- cubic indium sesquioxide, indium-site vacancy, charge -2, spin 1/2, on the In site with 6 O at a mean 2.19 Å, about C1 symmetry, nucleus: In with 6 O at 2.11 to 2.24 Å, 2.23 Å from the atom with the most spin: HSE (remark: this charge is never the stable one; the isotropic part lacks core polarization) ¹¹⁵In HFC tensor principal value closest to zero -141 MHz, principal ¹¹⁵In hyperfine coupling constant of intermediate magnitude -142 MHz, principal ¹¹⁵In hyperfine coupling constant of largest magnitude -143 MHz